* intermediate of the gas-phase reaction Ru(cyclo[CHCHCHCHN])(EtCp) + Si(CH3)(OSiH3)3 → Ru(cyclo[CHCHCHCHN])(CH3) + Si(OSiH3)3(cyclo[C(CH2CH3)CHCHCHCH]), singlet, whose only reacting bonds are the old Ru-C and the new Ru-C; second reactant: a molecular model of a methyl; surface modeled: a low-k organosilicate: PBE0-D3(BJ)//ωB97X-D3(BJ) (remark: not checked against measurements) enthalpy at 298 K relative to the separated reactants 177.5 kJ/mol